Simulation summary

transition-state theory on r2SCAN+rVV10 run on hydroxylated monoclinic ZrO2(-111), with 4.5 bridging OH per nm², reaction HfI4 → HfI3* + I*, 1.33 nm² cell, gas at 10 Pa (remark: this method missed its lab check on sticking probabilities; includes a rearrangement of the surface; the product can fall back, so it assumes a further step that takes 1 s) finished: common logarithm of the net per-site reaction rate in s⁻¹ at 150 °C, competition from other reactions ignored = 0.3, common logarithm of the net per-site reaction rate in s⁻¹ at 250 °C, competition from other reactions ignored = 0.3, common logarithm of the net per-site reaction rate in s⁻¹ at 350 °C, competition from other reactions ignored = 0.3, common logarithm of the net per-site reaction rate in s⁻¹ at 450 °C, competition from other reactions ignored = 0.3
ωB97M-V/C-PCM//B3LYP-D4 run on aqueous-phase scission of the silicon–oxygen bond in Si(OH)3-OSiH3 (a molecular model for SiO2) by the OH⁻ ion, 3 extra explicit H2O, [etchant] = 1 M, associative pathway (remark: this method missed its lab check; the change with temperature is unreliable) finished: per-bond log10 TST rate (rate in s⁻¹) for 1 M etchant at T = 80 °C = 5.0
DFT-r2SCAN run on normal Ga-O bond near the interface of a-Al2O3 on a-InGa3Zn2O8, 0.9 Å into the amorphous InGa3Zn2O8 from interface 2, total charge 0, reaction: Ga-O + H2O → Ga-OH + H-O (remark: one path at one site in one model; the reactants have a lower arrangement; only H's modes are counted, with one too many at the saddle; not checked against measurements) finished: ZPE correction to E_a,fwd with ordinary hydrogen (protium) = -0.044 eV, zero-point energy contribution to the forward reaction barrier for deuterium = -0.031 eV, ZPE correction to the reverse activation energy (H) = -0.053 eV, ΔE_ZPE,rev (D) = -0.038 eV, ZPE correction to the reaction energy (H) = 0.009 eV, zero-point energy correction to the reaction energy, with deuterium = 0.006 eV
r2SCAN on r2SCAN+rVV10 geometries run on α-cristobalite SiO2(101) with 4.9 single silanols per nm², C atom (in C6H21HfN3O4Ta; bonded to 3 H and N; one of 6 alike) of the adsorbed product of the step Ta-O-H* + Hf(NMe2)4 → Ta-O-Hf(NMe2)3* + HNMe2 (earlier: TaCl5 binds at O-H and loses Cl as HCl, then H2O replaces the grafted group's Cl with OH, releasing HCl (four times)), coverage 0.61 per nm² (remark: the product may have lower forms) finished: net Bader charge of the carbon atom in the ground state = 0.34 e, QTAIM charge of C in the presence of the core hole, including the hole's charge = -0.77 e, Bader electron gain ΔN of the adsorbate in response to core ionization (overestimates the transferred charge) = 0.06, initial-state C 1s CLS range over like atoms (max − min) = 0.47 eV
DD-RSH-CAM + a hydrogenic model with r2SCAN's band mass run on rhombohedral Sb2Te3 (#166), substitutional copper on the antimony site (Cu_Sb) (remark: an unsure finite-size correction; spin-orbit coupling matters here, and is left out; less sure for a partly filled d or f shell; this method missed its lab check) finished: acceptor ionization energy (0/-) = 0.00 eV, (0/-) charge transition level below the CBM = 0.28 eV, (-/2-) charge transition level above the VBM = 0.00 eV, (-/2-) charge transition level below the CBM = 0.28 eV
HSE06 ΔSCF on r2SCAN+rVV10 geometries run on pristine (001) facet of m-HfO2, C atom (in C2H3O; bonded to O and C, and to O of the surface) of reacted acetic acid (split into C2H3O (on Hf and O) and OH (on Hf)), coverage 0.95 × 10¹⁴ cm⁻² (remark: not checked against measurements; the surface is metastable, as it has a lower form; other products may be lower; less sure, as electrons probably drifted into a level that the hole pulls down) finished: C 1s core-level shift (CLS) from the line of C with bonds to 2 O and to C in gas-phase AcOH = -0.18 eV
PBEsol on r2SCAN+rVV10 geometries run on a free-standing (001) film of 10 cation layers cut from rutile (P42/mnm) TiO2, 2×2 cell, with 4 HCl taken up on each face per 84 Å² cell (remark: not checked against measurements; these methods wrongly put other TiO2 phases below rutile) finished: formation energy from bulk rutile (P42/mnm) and free HCl molecules at 0 K = 36.4 meV per cation
HSE06 on r2SCAN geometries run on amorphous In-Ga-Zn-O (In:Ga:Zn = 1:1:4), H atom (of a hydroxyl; nearest O at 0.968 and 2.75 Å; its O has Ga at 1.94 Å (which has 5 O), Zn at 2.03 Å (4 O)) at interstitial H (charge +1; as a hydroxyl; nearest metals Ga at 2.5 Å, Zn at 2.5 Å, Zn at 2.6 Å, Zn at 2.7 Å and In at 2.8 Å) (remark: such values missed their lab check, which had only other elements; a learned potential made the glass) finished: quadrupolar coupling C_Q(²H) = 0.298 MHz, asymmetry parameter η of the electric field gradient tensor = 0.06